Calculated properties

With ωB97M-V//ωB97X-D3(BJ), we obtain for the gas-phase dissociative ionization e⁻ + InMe(NEt2) → In(NEt2)⁺ + CH3 + 2 e⁻ (remark: not checked against measurements) a thermochemical onset at 0 K of 7.53 eV.

Calculations on S substituting for Si at the coincidence interface of tetragonal MoSi2(110) with Ru(0001) (one solute atom per 1.24 nm², matched at 7:19 surface cells, rotated by 4.2°, Ru strained by 1.6% and 1.3%) with RPBE (remark: the same calculation in r2SCAN missed its lab check; an idealized interface, with no sites tried inside the Ru; the conductor would break within itself first) yield a Rice-Wang change in work of separation per solute atom, solute on the MoSi2 fracture surface (negative if embrittling) of -1.44 eV.

Calculations on substitutional Sn on the In site near the amorphous Al2O3/bixbyite In2O3(001) interface (3.7 Å into the bixbyite In2O3 from interface 1) with TASK (remark: one site in one model; shallow levels aren't counted) yield a most stable charge state from the valence-band maximum to the conduction-band minimum of bixbyite In2O3 of 1 e.

With ωB97M-V//ωB97X-D3(BJ), we obtain for gaseous Zn(NHMe) (name: (methylamido)zinc) (remark: not checked against measurements; a ground state's spin is unsure; the ion is at best metastable) an adiabatic ionization energy of 7.72 eV.

Calculations on Zn at the Σ11 (113)[1-10] symmetric tilt grain boundary in fcc Ir (substituting for Ir, 2.72 solute atoms per nm²) with PBEsol + Landauer transport (remark: the same calculation in r2SCAN missed its lab check on pure metals' clean boundaries; may not be converged) yield a solute-induced increase in specific grain boundary resistance of 0.184 fΩ m², an area-specific resistance of 0.462 fΩ m², an average reflection probability R of 48.6 % and an area-normalised Landauer conductance, G/A of 1.052 ×10¹⁵ S/m².

Calculations on Hf_In–V_O in Ga1 In1 O4 Zn1 (space group P2/m) (with its cations ordered, on the In site with 6 O neighbours at a mean 2.19 Å and the O site with 1 Ga + 3 In neighbours at a mean 2.15 Å, net spin 1 μB at charge +2 and 0 μB at charge +1, in a metastable form at charge +1) with hybrid DFT (HSE06) (remark: one charge is never the lowest (negative U); the pair isn't bound at some charges; such energies were too low in their lab check) yield a vertical excitation energy from the defect level to the CBM, initial charge state +1 of 1.54 eV and an Eem for hole capture at q = +1 (vertical, if radiative) of 1.48 eV.

With HSE06 on r²SCAN geometries, we obtain for an O atom (neighbours Ga at 1.84 Å (which has 3 O), Ga at 1.89 Å (4 O), In at 2.18 Å (6 O); 3.28 Å from the defect) at an O vacancy (charge +1; the missing O was bonded to 1 Ga and 2 Zn; nearest metals Ga at 1.8 Å, Zn at 2.0 Å, Zn at 2.8 Å, Zn at 3.0 Å and Zn at 3.3 Å) in non-crystalline In–Ga–Zn oxide with [In]:[Ga]:[Zn] = 2:1:1 (remark: a learned potential made the glass; this form is never the stable one in HSE06) a Ns↑ − Ns↓ in the atom's PAW sphere of 0.005 electrons and a p spin population ρp inside the atom's PAW sphere of 0.054 electrons.

Calculations on polar o-ZrO2 with 6.25% of the cations replaced by Ga and 1.56% of the O sites left vacant as compensation ((001) film at -3% biaxial strain, one quasi-random Zr30Ga2O63 cell, single domain, axis 1 the long one and 3 along the polarization as counted from fluorite) with r²SCAN+rVV10 (remark: not checked against measurements; functionals disagree widely) yield an effective d33 of a film clamped by its substrate, along the film normal of -0.21 pm/V.